Calculated properties

an O vacancy in amorphous InGaZnO4 of low density (5.24 g/cm³), mean over sites / HSE06 + transition-state theory with r²SCAN prefactors (remark: a learned potential made the glass; not checked against measurements) / common logarithm of the vacancy jump frequency in s⁻¹ over the lowest barrier, charge state +2, at 100 °C: 3.5 / common logarithm of the vacancy jump frequency in s⁻¹ over the lowest barrier, charge state +2, at 250 °C: 6.3 / common logarithm of the vacancy jump frequency in s⁻¹ over the lowest barrier, charge state +2, at 400 °C: 7.8